Task: estimate the DFT (r2SCAN) result for a (100) film of intermetallic ZrGa$_3$ (thickness t ≈ 10 Å).
Answer: calculated band-gap energy 0.00 eV

Task: estimate the HSE06@PBE result for K2ClI in R-3m.
Answer: calculated minimum direct band gap 5.005 eV

Task: estimate the DFT (LDA) result for the (11-20) surface of MgZnSe2 in P3m1 (8.2 Å film).
Answer: electron affinity (EA) 3.99 eV

Task: estimate the DFT (PBE) result for the (11-20) surface of ZrMoN2 in P-6m2 (3.7 Å film).
Answer: surface energy 1.36 J m-2

Task: estimate the PET-OMat-S (machine-learned potential) result for a neutral Ga vacancy in zinc-blende GaP in F-43m (32-atom cell, P-rich).
Answer: formation energy 3.45 eV

Q: What does r2SCAN0 give for BrClLi$_2$ in P3m1, No. 156?
A: The calculated largest E$_g$ near the Fermi energy is 7.579 eV and the calculated highest occupied to lowest unoccupied eigenvalue gap is 7.579 eV.

Task: estimate the DFT (PBE) result for titanium iridium oxide (TiIrO$_4$) in Cmmm, No. 65.
Answer: wavenumber of the lowest-lying optical phonon at the Brillouin zone centre (negative if imaginary) -105.1 cm^-1

Q: What does DFT (PBE) give for the (100) surface of chalcostibite CuSbS2 in Pnma (12.0 Å film)?
A: The valence band maximum below the vacuum level is 5.08 eV.
As measured, CuSbS2 (Pnma) has an ionisation energy of 4.98 eV (XPS).

Q: What does DFT (PBE) give for Hf incorporated on the Sb sublattice (site 1 of 2) in a sheet of Bi$_2$S$_3$Sb$_2$Te$_3$ (substitution level 1/4) (remark: doubtful)?
A: The electron work function is 4.49 eV.

Q: What does PET-OMat-S (machine-learned potential) give for In$_2$Se$_2$Te$_2$Zn in Fmm2, No. 42?
A: The incompressibility is 27 GPa.

Q: What does DFT (PBE) give for a neutral N interstitial in Ge3Si3N8 in R3 (28-atom cell, from the pure elements) (remark: doubtful: it includes the strain energy of another functional's geometry)?
A: The formation energy is 3.75 eV.

Task: estimate the DFT (PBEsol) result for the (110) face of cesium sodium scandium iodide (Cs$_2$NaScI$_6$) in Fm$\bar{3}$m, No. 225 (12.6 Å thick layer).
Answer: surface energy 0.13 J m-2

Q: What does PBE+D3(BJ) give for B2 AuMg (110) (9.2 Å thick layer)?
A: The calculated band-gap energy is 0.00 eV.

Task: estimate the DFT (PBE) result for the (110) surface of Ti3Sn2Sb2 in C2/m (8.0 Å film) (remark: doubtful: it includes the strain energy of another functional's geometry).
Answer: surface energy 0.77 J m-2

Q: What does LDA+U give for BaSrHfTiO6 in I-4?
A: The electron effective mass is 0.64 m₀.

Task: estimate the DFT (r2SCAN) result for a neutral Sn monovacancy (site 2 of 2) in GeO$_8$Sn$_3$ in Immm, No. 71 (24 atoms per supercell).
Answer: average outward displacement of the defect's nearest neighbors 0.085 Å and greatest distance moved by any host atom 0.368 Å